Simulation summary

When Te [P212121] is calculated with PBEsol+D3 (remark: doubtful: it includes the strain energy of another functional's geometry), the E − E(P41) is -35.15 meV/atom.